According to r²SCAN, W2MoAl4Ge2 in C2 has an E_form of -0.14 eV per atom.

According to r²SCAN+rVV10, C4H2N3O4Rb in P21/c has an E_form of -0.75 eV per atom.

According to r²SCAN, Ca2CoCuN in P4/mmm has an E_form of -0.41 eV per atom.

According to r²SCAN, MoPd8 in I4/mmm has an E_form of -0.09 eV per atom.

At the r²SCAN level, TaMnIrGa in F-43m shows an E_form of -0.41 eV per atom.

At the r²SCAN level, CrRhAs2 in Pmn21 shows an E_form of -0.45 eV per atom.

At the r²SCAN+rVV10 level, Cs2KGdAt6 in Fm-3m shows an E_form of -1.43 eV per atom.

According to r²SCAN, SmCr4Al8 in I4/mmm has an E_form of -0.31 eV per atom.